1. InBi2SbTe6, two-dimensional structure: r2SCAN (remark: doubtful) ionisation energy 5.32 eV
2. HfSeTe, two-dimensional structure, biaxial in-plane strain ε = +1.2%: RPBE ionisation energy 4.83 eV
3. Al4TeSSe2, two-dimensional structure: r2SCAN (remark: doubtful) ionisation energy 5.66 eV
4. Al5Ga3Te4Se4, sheet: PBE (remark: doubtful) ionisation energy 5.02 eV